First-principles data

Q: What does HSE06 ΔSCF on r²SCAN+rVV10 geometries give for a surface N atom (bonded to 2 Si, and to Si of the adsorbate; 0.2 Å below the adsorbate-free surface's top heavy atom) beside reacted SiH2I2 (split into H2ISi (on N and Si) and I (on Si)) on adsorbate-free β-Si3N4(0001) (coverage 0.67 × 10¹⁴ cm⁻²) (remark: its lab check passed, but had no case like this; the surface is metastable, as it has a lower form; other products may be lower)?
A: The core-level N 1s binding energy (from the vacuum level of the adsorbate-free surface, calibrated to one measured line) is 403.48 eV and the core-level N 1s binding-energy shift (relative to the substrate's own line) is 0.82 eV.

Q: What does r²SCAN ΔSCF on r²SCAN+rVV10 geometries give for an N atom (in C6H19AlN3; bonded to 2 C and Al) of reacted Al(NMe2)3 (turned into C6H19AlN3 (with H from the slab, on Hf and O)) on amorphous HfO2 with 6.7 OH per nm² (coverage 0.84 per nm²) (remark: its lab check passed, but had no case like this; one small patch, and a learned potential made the glass; other products may be lower)?
A: The core-level N 1s binding energy (from the vacuum level of the adsorbate-free surface, calibrated to one measured line) is 403.21 eV.